Simulation summary

Compound; Functional; Shortest C-Ni distance (adsorbate C, surface Ni) [angstrom]; Shortest N-Ni distance (adsorbate N, surface Ni) [angstrom]; C–C bond length in the adsorbate [angstrom]; Longest intra-adsorbate C-N bond length [angstrom]
CH3NHCCH2 adsorbed on Ni(111); rev-vdW-DF2; 1.89; 2.00; 1.42; 1.47